Simulation summary

ωB97X-D3(BJ) gives gaseous RuH(hfac)(CO)2⁺ (doublet, cation of: dicarbonyl(hexafluoroacetylacetonato)hydridoruthenium) a maximum C–Ru–O valence angle of 175 deg, a H–Ru–O valence angle of 100 deg and an O–Ru–O angle of 88 deg.